Calculations on a Zn atom (bonded to 4 O at 1.88 to 2.17 Å) (the lower in coupling of 2 such) in amorphous InZnO_x (In/Zn = 1/5) (melt-quench model no. 4, without defects) with r2SCAN with semicore states (remark: such values missed their lab check; a learned potential made the glass) yield a ⁶⁷Zn quadrupolar coupling constant C_Q of -38.2 MHz.